First-principles data

At the r2SCAN+rVV10 level, LaMnInSe3 (Pnma) shows a distance to the next valence band of its spin of 0.08 eV. At the DFT (r2SCAN) level, DyNiP (P63/mmc) shows a nearest neighbours (Ni–P) of 2.24 Å, a nearest neighbours (Dy–Ni) of 2.92 Å and a nearest neighbours (Dy–P) of 2.93 Å.